DFT results

| compound | symmetry | case | theory | remark | result |
|---|---|---|---|---|---|
| O₆Sr₂TiZr | I4/m, no. 87 | fluorine incorporated on the oxygen sublattice (4-fold site), with 16.7% fluorine | HSE06 | - | theoretical maximum gap around the Fermi energy 2.785 eV; theoretical highest occupied to lowest unoccupied eigenvalue gap 1.292 eV; total spin magnetic moment of the cell 0.999 μB; largest local spin magnetic moment μ_spin 0.830 μB |
| GaN₄ScY₂ | R3m, no. 160 | (112̄0) surface, 8.2-Å-thick slab | r2SCAN+rVV10 | - | EA 2.27 eV |
| BiGa | P4/nmm, no. 129 | (100) surface, 11.7-Å-thick slab | LDA (VWN) | doubtful: it includes the strain energy of another functional's geometry | surface energy 0.58 J m-2 |
| rock-salt BaSe | - | neutral oxygen in an interstitial position, supercell size: 32 atoms, chemical potential limit: Ba-rich | MACE-MPA-0+D3(BJ) (machine-learned potential) | - | defect formation energy -1.12 eV |